We ran SevenNet-l3i5 (machine-learned potential) on cubic CoRu3Si8 in Pm-3m (remark: without LO-TO splitting) and found that its highest zone-center phonon is 368 cm-1.
When rhombohedral TiSiC2 in R3m (-2% [0001] uniaxial strain) is calculated with PET-OMat-S (machine-learned potential) (remark: without LO-TO splitting), the highest zone-center phonon is 750 cm-1.